DFT results

C20H26N4 (space group #2) by r²SCAN+rVV10 => splitting of the top two valence bands 0.15 eV
YScPt4Al2 (space group #187) by r2SCAN => number of electrons in occupied 3p states per Al atom 2.2, occupied Al 3p band centre relative to E_F -3.73 eV
Zr3NbN4 (space group #166) by r2SCAN => imaginary part of the dielectric constant due to interband transitions at 0.5 eV 98, imaginary part of the dielectric constant due to interband transitions at 0.75 eV 59, imaginary part of the dielectric constant due to interband transitions at 1 eV 28, imaginary part of the dielectric constant due to interband transitions at 1.25 eV 12, imaginary part of the dielectric constant due to interband transitions at 1.5 eV 6.1, imaginary part of the dielectric constant due to interband transitions at 2 eV 2.6
NiB2S4O16 (space group #15) by r²SCAN+U => J_s 0.087 T
BaMg2NiZn (space group #123) by r2SCAN => NN Ni–Zn separation 2.43 angstrom, NN Mg–Ni separation 2.48 angstrom, NN Ba–Mg separation 3.47 angstrom
LaY4Au5 (space group #123) by r2SCAN => La 5d PDOS at E_F (states/eV/La atom) 1.11, La 4f PDOS at E_F (states/eV/La atom) 0.12, Y 4d PDOS at E_F (states/eV/Y atom) 0.62, Au 5d PDOS at E_F (states/eV/Au atom) 0.078
Lu2GeO5 (space group #14) by r2SCAN => G 59.3 GPa, tensile modulus 155 GPa, negative ratio of transverse to axial strain 0.31, density 8.14 g/cm3, bulk modulus −V(∂P/∂V) 127 GPa, universal anisotropy index A^U 1.3
HI3O8 (space group #14) by HSE06 => calculated minimum direct energy gap 3.76 eV, calculated fundamental gap including spin–orbit effects 3.66 eV, calculated smallest same-k valence-to-conduction gap with SOC 3.70 eV
C4H6AgN3O3S (space group P-1) by r²SCAN+rVV10 => number of electrons in occupied 4d states per Ag atom 9.9, occupied Ag 4d band center relative to the valence band maximum -1.60 eV, number of electrons in occupied 2p states per C atom 2.7, occupied C 2p band center relative to the valence band maximum -5.14 eV, number of electrons in occupied 2p states per O atom 4.5, occupied O 2p band center relative to the valence band maximum -3.37 eV
Li4AlRh3O8 (space group #166) by r²SCAN shifted to the HSE06 gap => long-wavelength refractive index 2.22, electronic part of the relative permittivity (ε_el) 4.95, optical constant n at 589 nm 2.31, birefringence in the long-wavelength limit 0.226, birefringence Δn at 589 nm 0.261, V_d 18
Hf2CuB2 (space group #65) by r2SCAN => worst-axis ρ_0λ 16.5 ×10⁻¹⁶ Ω m²
Sc5Se2 (space group #15) by r2SCAN => volume 22.0 Å^3/atom
PbSnBr4 (space group #12) by r²SCAN+rVV10 => heat of formation -0.90 eV/atom
TiTaNb3 (space group #12) by r2SCAN => energy width ΔE of the hyperbolic window 0.00 eV, mean interband ε″ (800–2500 nm) 53
MoMnAl2 (space group #99) by r2SCAN => worst-axis ρ_0λ 46.3 ×10⁻¹⁶ Ω m²
Ca2Pt6Ge (space group #12) by r2SCAN => colour parameter L* 81, redness (a*) 3, b* 6, CIELAB chroma C* 7
EuZnAsH (space group #156) by r2SCAN => effective mass of holes in the a–b plane 0.74 m_0, c-axis hole effective mass 1.9 m_0
SrGe2 (strontium digermanide) (space group #186) by r2SCAN => mean net atomic charge of Sr from Bader analysis 1.35 e, mean net atomic charge of Ge from Bader analysis -0.67 e
YZrP (space group #139) by r2SCAN => imaginary part of the dielectric constant due to interband transitions at 3 eV 11, imaginary part of the dielectric constant due to interband transitions at 5 eV 9.7
KDySiSe4 (space group #4) by r²SCAN+rVV10 => volume 27.3 Å^3/atom
C19H16BrNO (space group #4) by HSE06 => calculated bandgap energy 2.86 eV
CsAgNpSe3 (space group Cmcm) by r²SCAN+rVV10 shifted to the HSE06 gap => calculated optical absorption onset relative to E_g 0.21 eV, threshold energy for direct absorption of 10 per micrometer 2.10 eV, photovoltaic efficiency limit of a 0.5 μm film from direct optical transitions 23.3 %
ZnFeSiO4 (space group #63) by r²SCAN+U shifted to the HSE06 gap => long-wavelength refractive index 1.84, electronic part of the relative permittivity (ε_el) 3.37, optical constant n at 589 nm 1.86, birefringence in the long-wavelength limit 0.050, birefringence Δn at 589 nm 0.052, threshold energy for direct absorption of 1 per micrometer 4.71 eV
K5NpO6 (space group #12) by HSE06 => calculated minimum direct energy gap 3.37 eV, calculated fundamental gap including spin–orbit effects 2.96 eV, calculated smallest same-k valence-to-conduction gap with SOC 2.97 eV
K3CrPu2Se6 (space group C2/m) by r²SCAN+rVV10 shifted to the HSE06 gap => long-wavelength refractive index 2.51, electronic part of the relative permittivity (ε_el) 6.28, optical constant n at 589 nm 2.55, birefringence in the long-wavelength limit 0.413, birefringence Δn at 589 nm 0.512, threshold energy for direct absorption of 1 per micrometer 1.47 eV
CaRh6P4 (space group #187) by r2SCAN => volume 14.1 Å^3/atom
CaInSb (space group #139) by r²SCAN+rVV10 => 450 nm reflectance 55 %, 550 nm reflectance 56 %, 633 nm reflectance 64 %, 650 nm reflectance 64 %
NdMo6Se8 (space group #148) by r2SCAN => number of electrons in occupied 5d states per Nd atom 1.8, number of electrons in occupied 4d states per Mo atom 5.2, occupied Mo 4d band centre relative to E_F -2.45 eV, number of electrons in occupied 4p states per Se atom 4.4, occupied Se 4p band centre relative to E_F -3.54 eV
Ba4LaRu3O12 (space group #8) by HSE06 => calculated minimum direct energy gap 1.64 eV
C16H16FNO3 (space group #4) by r²SCAN+rVV10 => number of electrons in occupied 2p states per N atom 3.6, occupied N 2p band center relative to the valence band maximum -3.70 eV, number of electrons in occupied 2p states per F atom 5.3, occupied F 2p band center relative to the valence band maximum -6.08 eV
α-sodium aluminum hexahydride by r2SCAN => G 22.1 GPa, tensile modulus 54.2 GPa, negative ratio of transverse to axial strain 0.23, density 1.52 g/cm3, bulk modulus −V(∂P/∂V) 33.1 GPa, universal anisotropy index A^U 0.30; vs experiment: density 1.455 g/cm³
MgV2O2F8 (space group C2/m) by r²SCAN+rVV10 => C44 5.8 GPa, C55 4.9 GPa, C66 5.2 GPa, C15 2.9 GPa, C25 -0.4 GPa, C35 2.3 GPa